DFT results

Co2Ti3W(PO4)6 [R3, rhombohedral] was studied in r²SCAN+U shifted to the HSE06 gap, where its n(0) equals 1.98, its electronic part of the relative permittivity (ε_el) equals 3.93, its real refractive index (589 nm) equals 1.57, its birefringence in the long-wavelength limit equals 0.317, its birefringence Δn at 589 nm equals 1.173 and its photon energy hν at the 1 per micron onset of direct absorption equals 1.19 eV.